DFT results

When unstrained Ta0.4Nb0.6 (alloy, Im-3m) is measured, the Debye temperature is 260 K. When ordered Ta0.4Nb0.6 in I4/mmm, tetragonal (lattice fixed to that of Ta2Mo3) is calculated with PET-OMat-S (machine-learned potential), the c44 is 17.63 GPa, the Voigt-Reuss-Hill Poisson ratio ν_VRH is 0.448, the polycrystalline longitudinal sound velocity is 4.805 km s⁻¹, the polycrystalline shear wave velocity is 1.474 km s⁻¹ and the θD^el is 195.9 K.

We ran SevenNet-l3i5 (machine-learned potential) on ScTi2Fe3 in P4/mmm, tetragonal and found that its c44 is 38.77 GPa, its Voigt-Reuss-Hill Poisson ratio ν_VRH is 0.343, its polycrystalline longitudinal sound velocity is 5.941 km s⁻¹, its polycrystalline shear wave velocity is 2.906 km s⁻¹ and its θD^el is 406.6 K.

We ran PET-OMAD-S (machine-learned potential) on In4SbSe3 in I4/mmm, tetragonal and found that its c44 is 18.02 GPa, its Voigt-Reuss-Hill Poisson ratio ν_VRH is 0.311, its polycrystalline longitudinal sound velocity is 3.628 km s⁻¹, its polycrystalline shear wave velocity is 1.900 km s⁻¹ and its θD^el is 216.3 K.

We ran MACE-MPA-0 (machine-learned potential) on MgB2GeO6 in R-3, rhombohedral and found that its c44 is 70.29 GPa, its Voigt-Reuss-Hill Poisson ratio ν_VRH is 0.237, its polycrystalline longitudinal sound velocity is 8.630 km s⁻¹, its polycrystalline shear wave velocity is 5.066 km s⁻¹ and its θD^el is 803.3 K.

When Cr2HfVN4 in R3m, rhombohedral is calculated with SevenNet-l3i5 (machine-learned potential), the c44 is 102.8 GPa, the Voigt-Reuss-Hill Poisson ratio ν_VRH is 0.382, the polycrystalline longitudinal sound velocity is 6.996 km s⁻¹, the polycrystalline shear wave velocity is 3.055 km s⁻¹ and the θD^el is 486.3 K.

When Ca5Bi2O2 in P4/mmm, tetragonal is calculated with SevenNet-0 (machine-learned potential), the c44 is 24.68 GPa, the Voigt-Reuss-Hill Poisson ratio ν_VRH is 0.293, the polycrystalline longitudinal sound velocity is 4.061 km s⁻¹, the polycrystalline shear wave velocity is 2.198 km s⁻¹ and the θD^el is 250.3 K.

We ran DFT (PBEsol) on Ni3AuC in Pm-3m, cubic (lattice fixed to that of Ni3AuO) and found that its c44 is 43.96 GPa, its maximum local spin moment is 0.174 μ_B, its Voigt-Reuss-Hill Poisson ratio ν_VRH is 0.371, its polycrystalline longitudinal sound velocity is 5.057 km s⁻¹, its polycrystalline shear wave velocity is 2.289 km s⁻¹ and its θD^el is 344.6 K.

When Ga4AlBAs6 in P3m1, trigonal is calculated with DFT (PBEsol), the c44 is 40.68 GPa, the Voigt-Reuss-Hill Poisson ratio ν_VRH is 0.252, the hardness (Vickers, empirical estimate) is 6.759 GPa, the polycrystalline longitudinal sound velocity is 5.198 km s⁻¹, the polycrystalline shear wave velocity is 2.994 km s⁻¹ and the θD^el is 357.4 K.